DFT results

formula & space group & functional & calculated band gap [eV] \\
\hline
Sr$_{2}$MgTe$_{3}$ & P$\bar{3}$m1 & DD-PBE0 & 2.4 \\